First-principles data

tetragonal WAs2 (tungsten diarsenide) [#140]
functional: rev-vdW-DF2
remark: without LO-TO splitting
highest-frequency Γ mode without LO–TO splitting: 246 1/cm

cubic MgCoIrSn [#216]
functional: GGA-PBEsol
remark: without LO-TO splitting
highest-frequency Γ mode without LO–TO splitting: 307 1/cm

α-niobium dioxide, (001)-plane biaxial strain: +1%
functional: HSE
remark: without LO-TO splitting
highest-frequency Γ mode without LO–TO splitting: 826 1/cm

orthorhombic C2H3P [#36], at 4.5 gigapascals
functional: r2SCAN+D3(BJ)
remark: without LO-TO splitting
highest-frequency Γ mode without LO–TO splitting: 3047 1/cm

trigonal In3Se2S [#156]
functional: rev-vdW-DF2
remark: without LO-TO splitting
highest-frequency Γ mode without LO–TO splitting: 263 1/cm

tetragonal InGa2Al2P5 [#119], (001)-plane biaxial strain: -4.5%, cell clamped out of plane
functional: GGA-PBEsol
remark: without LO-TO splitting
highest-frequency Γ mode without LO–TO splitting: 501 1/cm

AgAu2InSb2 [P-4m2]
functional: SevenNet-0 (machine-learned potential)
remark: doubtful: it relaxed to a cell whose proportions differ from the given one's by over 8%; without LO-TO splitting
highest-frequency Γ mode without LO–TO splitting: 122 1/cm

hexagonal Cs2AgAuTe2 [#187]
functional: vdW-DF3-opt1
remark: without LO-TO splitting
highest-frequency Γ mode without LO–TO splitting: 144 1/cm

monoclinic Ta5Al [#12]
functional: PET-OMat-S (machine-learned potential)
remark: without LO-TO splitting
highest-frequency Γ mode without LO–TO splitting: 294 1/cm

tetragonal GdNiSb2 [#129]
functional: PET-OMat-S (machine-learned potential)
remark: without LO-TO splitting
highest-frequency Γ mode without LO–TO splitting: 194 1/cm

monoclinic Pb6S2SeTe3 [#12]
functional: GGA-PBEsol
remark: without LO-TO splitting
highest-frequency Γ mode without LO–TO splitting: 159 1/cm

monoclinic CsUO3Br [#11], +3% [010] uniaxial strain
functional: GGA-PBEsol
remark: without LO-TO splitting
highest-frequency Γ mode without LO–TO splitting: 823 1/cm

trigonal Cr4Co2CAs [#164]
functional: GGA-PBEsol
remark: without LO-TO splitting
highest-frequency Γ mode without LO–TO splitting: 739 1/cm

tetragonal LaAu4Sn3 [#123]
functional: HSE
remark: without LO-TO splitting
highest-frequency Γ mode without LO–TO splitting: 198 1/cm

rhombohedral HgSiCl6 [#148]
functional: PET-MAD-S 1.6 (machine-learned potential)
remark: without LO-TO splitting
highest-frequency Γ mode without LO–TO splitting: 358 1/cm

orthorhombic Pt2CuZn [#65]
functional: GGA-PBEsol
remark: without LO-TO splitting
highest-frequency Γ mode without LO–TO splitting: 238 1/cm

tetragonal Mg2NaAlTe4 [#121]
functional: GGA-PBEsol
remark: without LO-TO splitting
highest-frequency Γ mode without LO–TO splitting: 311 1/cm

rhombohedral Zr7Ni6 [#166]
functional: EAM (force field)
remark: without LO-TO splitting
highest-frequency Γ mode without LO–TO splitting: 289 1/cm

PbGe7SeTe7 [Cm]
functional: PET-OMat-S (machine-learned potential)
remark: without LO-TO splitting
highest-frequency Γ mode without LO–TO splitting: 180 1/cm

ZrNb2Mn3 [I4/mmm]
functional: MACE-MPA-0 (machine-learned potential)
remark: without LO-TO splitting
highest-frequency Γ mode without LO–TO splitting: 244 1/cm

orthorhombic YTa3O9 [#62], fixed LaTa3O9 cell
functional: r²SCAN
remark: without LO-TO splitting
highest-frequency Γ mode without LO–TO splitting: 885 1/cm

orthorhombic Gd2Ni8SnGe [#71]
functional: PET-OMat-S (machine-learned potential)
remark: without LO-TO splitting
highest-frequency Γ mode without LO–TO splitting: 301 1/cm

tetragonal CoIr2Zn [#99]
functional: GGA-PBEsol
remark: without LO-TO splitting
highest-frequency Γ mode without LO–TO splitting: 252 1/cm

Pb2LaNbO6 [C2/m]
functional: GGA-PBEsol
remark: without LO-TO splitting
highest-frequency Γ mode without LO–TO splitting: 735 1/cm

Be2AsN3 [Cmc21]
functional: PET-OMat-S (machine-learned potential)
remark: without LO-TO splitting
highest-frequency Γ mode without LO–TO splitting: 798 1/cm

tetragonal HgFeRh4Al2 [#123]
functional: HSE
remark: without LO-TO splitting
highest-frequency Γ mode without LO–TO splitting: 330 1/cm

tetragonal ScTa2Ga4 [#139]
functional: MACE-MPA-0 (machine-learned potential)
remark: without LO-TO splitting
highest-frequency Γ mode without LO–TO splitting: 199 1/cm

trigonal KLi2LaBi2 [#164]
functional: GGA-PBEsol
remark: without LO-TO splitting
highest-frequency Γ mode without LO–TO splitting: 352 1/cm

FeCo3B4 [Pmm2]
functional: MACE-MPA-0 (machine-learned potential)
remark: without LO-TO splitting
highest-frequency Γ mode without LO–TO splitting: 716 1/cm

cubic NiRhAl2 [#225]
functional: AM05
remark: without LO-TO splitting
highest-frequency Γ mode without LO–TO splitting: 347 1/cm

monoclinic Pb3SiC [#8]
functional: SevenNet-l3i5 (machine-learned potential)
remark: doubtful: it relaxed to a cell whose proportions differ from the given one's by over 8%; without LO-TO splitting
highest-frequency Γ mode without LO–TO splitting: 916 1/cm

tetragonal NbIrGe [#111]
functional: GGA-PBEsol
remark: without LO-TO splitting
highest-frequency Γ mode without LO–TO splitting: 287 1/cm